Within PBEsol, a (100)-oriented surface of Sc-V-Sn compound ScVSn2 in Pmn21 (6.4 Å film) is found to have a mean nearest-neighbour (NN) spacing of 2.657 Å, a slab thickness between the outermost nuclei of 4.798 Å and a minimum distance between any two atoms of 2.320 Å.